| Formula | System | Theory | min. S-C bond distance [angstrom] | Distance from S to its farthest bonded C neighbor [angstrom] | Adsorbate–surface S–Hf bond length [angstrom] | Height above the topmost non-hydrogen atom of the adsorbate-free surface [angstrom] |
|---|---|---|---|---|---|---|
| bare m-HfO2(-111) surface | S atom (bonded to 2 C, and to Hf of the surface) of intact adsorbed thiophene, areal coverage of 0.76 per square nanometer | r2SCAN+rVV10 | 1.72 | 1.73 | 3.07 | 1.6 |